{"formula": "hexagonal K₃Sb", "measured": "band gap 1.1 eV (α)", "xc": "HSE06@PBE", "theoretical smallest direct gap [eV]": 0.896}